First-principles data

Formula	Space group	Theory	IP (HSE06, most stable facet) [eV]	Electron affinity χ calculated with HSE06 [eV]
O9 Sb1 Ta3(001) surface	P2_1/m	HSE06, as a correction to r2SCAN	6.91	3.21